SevenNet-0 (machine-learned potential) gives Ca2PbCl6 (P-3m1) a GH of 10.57 GPa, a VRH-averaged elastic modulus E of 28.97 GPa, a c11 of 50.02 GPa, a c12 of 27.50 GPa, a c13 of 33.73 GPa and a c33 of 45.46 GPa.
PBE gives monoclinic WCr3O8 (#6) ((001) in-plane biaxial strain of -0.5%) a cell volume per atom of 11.2 Å³/atom.
r2SCAN gives trigonal CuCdGaO3 (#156) a calculated electronic band gap of 0.00 eV.
PBE predicts that ZrSiC2 (P3m1) (remark: doubtful) has a one-third of the trace of the high-frequency dielectric tensor of 13.10 and an isotropically averaged refractive index n(λ → ∞) of 3.619.
MACE-MPA-0 (machine-learned potential) gives hexagonal FeSi (#194) a cell volume per atom of 14.9 Å³/atom.
PET-OMat-S (machine-learned potential) predicts that rhombohedral ordered Ge0.5Si2.5C (#160) ((0001) in-plane biaxial strain of -1%) has an E_strained − E_unstrained of 0.943 meV atom⁻¹ and an average in-plane stress (tensile positive) of -0.639 GPa.
PBE gives BaGaGeH (P3m1) (+4.5% biaxial strain in the (11-20) plane, other dimensions held) (remark: without LO-TO splitting) a highest phonon wavenumber at q = 0 (without LO–TO splitting) of 1039 1/cm.
LDA predicts that trigonal ordered Hf0.5Zr0.5Cl3 (#149) (at 6 GPa) has a cell volume per atom of 19.3 Å³/atom.
r2SCAN gives NbSb2 (C2/m) (-2.4% biaxial strain in the (010) plane) a N(E) within ~0.2 eV of EF of 0.149 states/eV per atom, an E_strained − E_unstrained of 19.67 meV atom⁻¹ and an average in-plane stress (tensile positive) of -5.779 GPa.
PBE predicts that rhombohedral YAl3N4 (#166) (with the lattice vectors of YSc3N4) has a calculated electronic band gap of 1.01 eV.
PBEsol predicts that monoclinic TiPt3Si4 (#6) ((001) in-plane biaxial strain of -2.25%) (remark: doubtful: the average over energy may be far from the value at the Fermi level itself, and can even change the other way) has a N(E) within ~0.2 eV of EF of 0.571 states/eV per atom.
PBE predicts that cubic perovskite PbTiO3 (input space group Pmmm, No. 47) (remark: doubtful: it includes the strain energy of another functional's geometry) has a ΔE (vs. P4mm phase) of 35.63 meV atom⁻¹.